PBEsol on HSE06 geometries run on Si4O5N2-covered Si(001), regular Si-Si bond with added F (charge -1; 1.0 Å into the Si from the interface; nearest its centre are F at 0.4 Å, Si at 2.1 Å and O at 2.5 Å) in a stack (remark: atoms' shifts narrowly missed their lab check; one small model of the interface; atoms move off their sites; a bond of the stack has broken) finished: initial-state contribution to the defect-induced Si 2p binding-energy shift of an atom 4.2 Å from the defect's center = -0.65 eV, initial-state contribution to the defect-induced O 1s binding-energy shift of an atom 4.3 Å from the defect's center = -0.26 eV, initial-state ΔBE(Si 2p) due to the defect (single atom, 3rd highest ΔBE of 3 site types 5.0 Å from defect center) = -0.48 eV, initial-state ΔBE(Si 2p) due to the defect (single atom, 2nd highest ΔBE of 3 site types 5.0 Å from defect center) = -0.42 eV, defect-induced Si 2p BE shift without final-state effects (one atom 5.0 Å from the defect center, maximum signed value of the 3 site types there) = 0.00 eV, initial-state contribution to the defect-induced N 1s binding-energy shift of an atom 5.3 Å from the defect's center = -0.28 eV
PBEsol on HSE06 geometries run on slab of GaN with SiO2-covered polar faces, Ga dangling bond (backed by three N) with added F (charge 0; at the interface at the Ga face (0001) of GaN; nearest its centre are F at 0.9 Å, Ga at 0.9 Å and N at 2.2 Å) in a stack (remark: atoms' shifts narrowly missed their lab check; one small model of the interface) finished: initial-state contribution to the defect-induced Si 2p binding-energy shift of an atom 3.7 Å from the defect's center = -0.11 eV, initial-state contribution to the defect-induced Ga 2p binding-energy shift of an atom 3.7 Å from the defect's center = -0.01 eV, average initial-state Ga 2p BE shift due to the defect for 2 atoms 3.9 Å from its center = 0.11 eV, initial-state contribution to the defect-induced N 1s binding-energy shift of an atom 4.0 Å from the defect's center = 0.08 eV
PBEsol on HSE06 geometries run on nitrogen-containing SiO2 on the ±(0001) surfaces of 4H-SiC, O vacancy (charge 0; 3.4 Å into the amorphous SiO2 from the interface at the C face (000-1) of 4H-SiC; nearest its centre are Si at 1.2 Å, Si at 1.4 Å and O at 2.2 Å) in a stack (remark: atoms' shifts narrowly missed their lab check; one small model of the interface) finished: initial-state contribution to the defect-induced Si 2p binding-energy shift of an atom 1.2 Å from the defect's center = -0.05 eV, initial-state contribution to the defect-induced Si 2p binding-energy shift of an atom 1.4 Å from the defect's center = -0.10 eV, defect-induced ΔE_B(O 1s) (initial state, one atom 2.2 Å from the defect center, lower of 2 distinct values there) = 0.02 eV, initial-state contribution to the defect-induced O 1s binding-energy shift ΔE_B of an individual atom 2.2 Å from the defect center (algebraically higher of 2 distinct shifts at that distance) = 0.25 eV, initial-state contribution to the defect-induced O 1s binding-energy shift of an atom 2.3 Å from the defect's center = 0.08 eV, defect-induced ΔE_B(O 1s) (initial state, one atom 2.5 Å from the defect center, lower of 2 distinct values there) = -0.04 eV
PBEsol on HSE06 geometries run on HfO2/SiO2 on strained Si0.75Ge0.25(001) lattice-matched in plane to Si, Si dangling bond (backed by two Ge and one O) with B in place of the Si (charge 0; 0.9 Å into the Si0.75Ge0.25 from the Si0.75Ge0.25/SiO2 interface at the channel's lower face; nearest its centre are B at 0.0 Å, O at 1.3 Å and Ge at 2.1 Å) in a stack (remark: atoms' shifts narrowly missed their lab check; one small model of the interface; the alloy is an ordered stand-in) finished: mean initial-state Si 2p core-level shift (CLS) in binding energy due to the defect for 2 atoms at 3.8 Å from its centre (higher in value of 2 inequivalent sets there) = 0.02 eV, initial-state contribution to the defect-induced O 1s binding-energy shift of an atom 3.9 Å from the defect's center = 0.12 eV, initial-state contribution to the defect-induced Ge 2p binding-energy shift of an atom 3.9 Å from the defect's center = -0.05 eV, initial-state contribution to the defect-induced Si 2p binding-energy shift of an atom 4.0 Å from the defect's center = 0.08 eV, initial-state contribution to the defect-induced Si 2p binding-energy shift of an atom 4.1 Å from the defect's center = 0.07 eV, initial-state contribution to the defect-induced O 1s binding-energy shift of an atom 4.4 Å from the defect's center = 0.02 eV
PBEsol on HSE06 geometries run on SiO2 on Si0.75Ge0.25(001) biaxially strained to the Si lattice constant, Si dangling bond (backed by two Si and one Ge, a centre of the Pb family) (charge 0; spin moment 1 μB; 0.9 Å into the Si0.75Ge0.25 from the interface; nearest its centre are Si at 0.0 Å, Si at 2.3 Å and Si at 2.3 Å) in a stack (remark: atoms' shifts narrowly missed their lab check; one small model of the interface; the alloy is an ordered stand-in) finished: average initial-state Si 2p BE shift due to the defect for 3 atoms 3.7 Å from its center = -0.01 eV, initial-state contribution to the defect-induced Ge 2p binding-energy shift of an atom 3.8 Å from the defect's center = 0.03 eV, average initial-state Si 2p BE shift due to the defect for 2 atoms 3.9 Å from its center = -0.01 eV, initial-state contribution to the defect-induced O 1s binding-energy shift of an atom 4.0 Å from the defect's center = -0.02 eV, initial-state contribution to the defect-induced Si 2p binding-energy shift of an atom 4.1 Å from the defect's center = -0.01 eV, average initial-state O 1s BE shift due to the defect for 2 atoms 4.2 Å from its center = -0.01 eV
PBEsol on HSE06 geometries run on simulation model 2 of a non-crystalline SiO2 layer over non-crystalline InGaZnO4, O vacancy with added H (charge +1; 5.7 Å into the amorphous SiO2 from the interface; nearest its centre are H at 0.1 Å, Si at 1.6 Å and Si at 1.6 Å) in a stack (remark: atoms' shifts narrowly missed their lab check; one small model of the interface) finished: defect-induced ΔE_B(Si 2p) (initial state, one atom 1.6 Å from the defect center, lower of 2 distinct values there) = 1.68 eV, initial-state contribution to the defect-induced Si 2p binding-energy shift ΔE_B of an individual atom 1.6 Å from the defect center (algebraically higher of 2 distinct shifts at that distance) = 1.75 eV, initial-state contribution to the defect-induced O 1s binding-energy shift of an atom 2.3 Å from the defect's center = 1.52 eV, initial-state contribution to the defect-induced O 1s binding-energy shift of an atom 2.4 Å from the defect's center = 1.52 eV, initial-state contribution to the defect-induced O 1s binding-energy shift of an atom 2.5 Å from the defect's center = 1.34 eV, change in O 1s binding energy on introducing the defect (initial-state model, 2-atom average for the lower-valued of 2 kinds of site 2.6 Å from the defect centre) = 1.38 eV
PBEsol on HSE06 geometries run on interface model of monoclinic HfO2(001) on a-SiO2, O vacancy (charge +2; 3.4 Å into the amorphous SiO2 from the interface; nearest its centre are O at 2.5 Å, Si at 2.6 Å and O at 3.1 Å) in a stack (remark: atoms' shifts narrowly missed their lab check; one small model of the interface; atoms move off their sites) finished: initial-state ΔBE(Si 2p) due to the defect (single atom, 2nd highest ΔBE of 3 site types 3.8 Å from defect center) = 0.94 eV, defect-induced Si 2p BE shift without final-state effects (one atom 3.8 Å from the defect center, maximum signed value of the 3 site types there) = 1.34 eV, initial-state contribution to the defect-induced O 1s binding-energy shift of an atom 3.9 Å from the defect's center = 1.21 eV, initial-state contribution to the defect-induced Si 2p binding-energy shift of an atom 3.9 Å from the defect's center = 0.35 eV
PBEsol on HSE06 geometries run on Si(001)–SiO2 interface subjected to a biaxial compression of 1.5%, Si vacancy (charge -2; 7.7 Å into the Si from the interface; nearest its centre are Si at 1.1 Å, Si at 2.1 Å and Si at 2.1 Å) in a stack (remark: atoms' shifts narrowly missed their lab check; one small model of the interface) finished: defect-induced ΔE_B(Si 2p) (initial state, one atom 3.5 Å from the defect center, lower of 2 distinct values there) = -0.73 eV, initial-state contribution to the defect-induced Si 2p binding-energy shift ΔE_B of an individual atom 3.5 Å from the defect center (algebraically higher of 2 distinct shifts at that distance) = -0.32 eV, average initial-state Si 2p BE shift due to the defect for 2 atoms 3.6 Å from its center = -0.39 eV, average initial-state Si 2p BE shift due to the defect for 5 atoms 3.8 Å from its center = -0.62 eV, initial-state contribution to the defect-induced Si 2p binding-energy shift of an atom 3.9 Å from the defect's center = -0.68 eV, initial-state contribution to the defect-induced Si 2p binding-energy shift of an atom 4.3 Å from the defect's center = -0.48 eV